First-principles data

Task: estimate the HSE06 result for Ba4SbO6 [R-3c].
Answer: calculated E_g 0.0 eV

Q: What does PBEsol give for PbTiO3 [R-3c]?
A: The median energy of optical transitions is 5.105 eV.

Q: What does HSEsol give for C28H14O6 [P2_1/c]?
A: The calculated E_g is 1.0 eV.

Task: estimate the r2SCAN+rVV10+SOC result for Cd2Pb4O4BrCl3 [P1].
Answer: calculated smallest direct gap 2.684 eV

Q: What does PET-OMat-S (machine-learned potential) give for Ni9ScMg2 [R-3m]?
A: The wavenumber of the lowest-lying optical phonon at the Brillouin zone centre (negative if imaginary) is 96.62 cm⁻¹.

Task: estimate the SCAN0 result for Na2CN2 [C2/m] (-1% biaxial strain in the (001) plane) (remark: doubtful: the differences between the cells may be largely numerical noise or rounding).
Answer: calculated smallest direct gap 5.321 eV

Task: estimate the r²SCAN result for CSi5 [C222] (+1.5% biaxial strain in the (010) plane).
Answer: largest Si–ligand distance in the first coordination shell 2.352 Å and strain perpendicular to the (010) plane -1.106 %

Q: What does rVV10 give for Si3H12AlN [R3m]?
A: The hole eff. mass (directional harmonic avg.) is 2.205 mₑ, the elastic stiffness constant C11 is 16.77 GPa, the elastic stiffness constant C12 is 8.22 GPa, the elastic stiffness constant C13 is 5.71 GPa and the elastic stiffness constant C33 is 25.69 GPa.

Q: What does r2SCAN+D3(BJ) give for ordered GaTe0.5Se0.5 [P-3m1] (P-3m1 order with 17% unlike pairs)?
A: The hole eff. mass (directional harmonic avg.) is 0.224 mₑ and the total energy with respect to the P63mc-ordered phase is 0.023 meV atom⁻¹.

Task: estimate the HSE06 result for NaTaF6 [P42/mcm].
Answer: E_f -3.3 eV per atom

Q: What does PBEsol give for Zr3Pd5 [P4/mmm] (+0.75% uniaxial strain along [110])?
A: The cell volume per atom is 17 A^3/atom.

Q: What does N12 give for SnBe2SiPAs3 [P1]?
A: The electron effective mass m* is 0.31 mₑ.

Task: estimate the r2SCAN+D4 result for C6H8N2O2 [P2_1/c].
Answer: E_f -0.1 eV per atom

Task: estimate the N12 result for BiCrO3 [Pm-3m].
Answer: magnetic moment per atom 0.0 Bohr magnetons per atom
As measured, BiCrO3 (C2/c) has a saturation moment per atom of 0.01 μB (in a saturating field, approximate weak net moment of antiferromagnet, below 120 K).

Task: estimate the PET-OMAD-S (machine-learned potential) result for Mg2Pb3S4Se [Imm2].
Answer: wavenumber of the lowest-lying optical phonon at the Brillouin zone centre (negative if imaginary) -38.93 cm⁻¹

Task: estimate the PET-OMat-S (machine-learned potential) result for Fe2Co9Cu [P4/mmm].
Answer: wavenumber of the lowest-lying optical phonon at the Brillouin zone centre (negative if imaginary) 100.1 cm⁻¹

Task: estimate the LDA result for Al8N2AsP3Sb2 [C2] (remark: doubtful).
Answer: electron effective mass m* 0.29 mₑ

Q: What does r²SCAN give for SnAg3F7 [R3m]?
A: The median energy of optical transitions is 9.487 eV.

Q: What does mBEEF give for AuFe2CrN [P4/mmm]?
A: The DOS within ~0.2 eV of E_F is 0.749 states/eV per atom, the DOS spin polarization near E_F is -28.14 % and the max. atomic spin moment m_s is 3.136 μ_B.

Q: What does PET-MAD-S 1.6 (machine-learned potential) give for Sr2InBi5 [Cmmm]?
A: The cell volume per atom is 32 A^3/atom.

Q: What does optB88-vdW give for MgNa2I4 [Cmmm] (remark: doubtful: it includes the strain energy of another functional's geometry)?
A: The E_f is -1.5 eV per atom.

Q: What does PBEsol give for ordered Si0.5Ge0.5C [P3m1] (at 8 GPa)?
A: The calculated smallest direct gap is 3.154 eV.

Q: What does HSE06 give for InBPSb [Pmmm]?
A: The calculated E_g is 0.0 eV.

Q: What does HSE06 give for Sr4PBiS [I4mm] (at 2 GPa)?
A: The unit-cell parameter a is 5.328 Å, the lattice constant c is 16.53 Å, the mass per unit volume is 4.406 g/cm³, the mean distance to the closest neighbouring atom is 2.889 Å, the minimum first-shell distance around S is 2.675 Å and the largest S–ligand distance in the first coordination shell is 3.012 Å.

Task: estimate the GAM result for TiSe [Pnma] (-3.6% biaxial strain in the (001) plane, other dimensions held).
Answer: DOS within ~0.2 eV of E_F 0.475 states/eV per atom, total energy per atom referenced to zero strain 35.95 meV atom⁻¹ and average in-plane stress (tensile positive) -8.761 GPa

Q: What does vdW-DF2 give for C2H6Hg [P2_1/c] (+3.38% shear strain between [001] and [010]) (remark: doubtful)?
A: The hole eff. mass (directional harmonic avg.) is 1.981 mₑ.

Q: What does HSE06 give for NiLi3O2 [P4_2/mnm]?
A: The max. atomic spin moment m_s is 0.937 μ_B.

Q: What does r²SCAN give for Nb2TiZr3Ge4 [Amm2]?
A: The unit-cell parameter a is 3.722 Å, the unit-cell parameter b is 9.881 Å, the lattice constant c is 9.765 Å, the mass per unit volume is 7.379 g/cm³, the mean distance to the closest neighbouring atom is 2.632 Å and the minimum first-shell distance around Zr is 2.706 Å.

Task: estimate the r²SCAN result for Co2N [Pbcn].
Answer: mass per unit volume 8.247 g/cm³, mean distance to the closest neighbouring atom 1.851 Å, unit-cell parameter a 4.209 Å, unit-cell parameter b 5.322 Å, lattice constant c 4.742 Å and average nearest-neighbor distance at the 3-coordinate Co site 1.878 Å
In the lab, Co2N (Pnnm) shows a density of 7.66 g/cm³ (X-ray density).

Task: estimate the r²SCAN result for CrB-type NbB (+2% biaxial strain in the (010) plane).
Answer: DOS within ~0.2 eV of E_F 0.226 states/eV per atom, mean carrier speed at the Fermi energy 5.805 10⁵ m/s, total energy per atom referenced to zero strain 17.09 meV atom⁻¹ and average in-plane stress (tensile positive) 11.74 GPa

Q: What does PBEsol give for Ni6Cu5Al [Immm] (-2% uniaxial strain along [010])?
A: The cell volume per atom is 11 A^3/atom.

Q: What does MACE-MPA-0 (machine-learned potential) give for Sn7S5Se2 [C2/m]?
A: The bulk elastic modulus is 54 GPa.